DFT results

Q: What does r2SCAN+rVV10 with independent particles and r2SCAN+rVV10's gap, at long wavelengths give for KTlTe3 [C2/c] (gap: own, wavelength: 2000, thickness: 500)?
A: The index of refraction n(λ → ∞) at the independent-particle level is 4.04 and the long-wavelength birefringence in the independent-particle approximation is 1.889.